First-principles data

Q: What does DFT-PBEsol give for a sheet of Ga₆Te₅Se (remark: doubtful: the cell and its end members may not have kept one structure)?
A: The energy of mixing from GaSe and GaTe as such sheets is 5.109 meV/atom.